Simulation summary

[unimolecular rate theory on PBE0-D3(BJ)] gaseous CH3CHCCCH2, 10 Pa in N₂ carrier gas at 100 Pa (remark: the same calculation in ωB97M-V missed its lab check on main-group rates; faster routes may be missing): upper bound on the total one-step unimolecular decomposition rate constant, as log10(k/s⁻¹), at 100 °C = -27.1, upper bound on the total one-step unimolecular decomposition rate constant, as log10(k/s⁻¹), at 200 °C = -17.8, upper bound on the total one-step unimolecular decomposition rate constant, as log10(k/s⁻¹), at 300 °C = -11.7, upper bound on the total one-step unimolecular decomposition rate constant, as log10(k/s⁻¹), at 400 °C = -7.4, conservative (lower-bound) decomposition temperature, total one-step unimolecular rate of 0.01 s⁻¹ = 585 °C
[unimolecular rate theory on r2SCAN-D4//PBE0-D3(BJ)] gaseous NbBr3, 10 Pa in N₂ carrier gas at 100 Pa (remark: the same calculation in ωB97M-V missed its lab check on main-group rates): upper bound on the total one-step unimolecular decomposition rate constant, as log10(k/s⁻¹), at 100 °C = -36.3, upper bound on the total one-step unimolecular decomposition rate constant, as log10(k/s⁻¹), at 200 °C = -26.0, upper bound on the total one-step unimolecular decomposition rate constant, as log10(k/s⁻¹), at 300 °C = -19.3, upper bound on the total one-step unimolecular decomposition rate constant, as log10(k/s⁻¹), at 400 °C = -14.7
[unimolecular rate theory on PBE0-D3(BJ)] gaseous Ru(cod)(CO)3, 10 Pa in 100 Pa of N2, cod: 1,5-cyclooctadiene (remark: the same calculation in ωB97M-V missed its lab check on main-group rates; faster routes may be missing): upper bound on the total one-step unimolecular decomposition rate constant, as log10(k/s⁻¹), at 100 °C = -2.8, upper bound on the total one-step unimolecular decomposition rate constant, as log10(k/s⁻¹), at 200 °C = 1.6, upper bound on the total one-step unimolecular decomposition rate constant, as log10(k/s⁻¹), at 300 °C = 4.5, upper bound on the total one-step unimolecular decomposition rate constant, as log10(k/s⁻¹), at 400 °C = 6.2, conservative (lower-bound) decomposition temperature, total one-step unimolecular rate of 0.01 s⁻¹ = 115 °C
[unimolecular rate theory on r2SCAN-D4//PBE0-D3(BJ)] gaseous ZrBr4, 10 Pa in 100 Pa of N2 (remark: the same calculation in ωB97M-V missed its lab check on main-group rates): upper bound on the total one-step unimolecular decomposition rate constant, as log10(k/s⁻¹), at 100 °C = -40.4, upper bound on the total one-step unimolecular decomposition rate constant, as log10(k/s⁻¹), at 200 °C = -28.3, upper bound on the total one-step unimolecular decomposition rate constant, as log10(k/s⁻¹), at 300 °C = -20.7, upper bound on the total one-step unimolecular decomposition rate constant, as log10(k/s⁻¹), at 400 °C = -15.5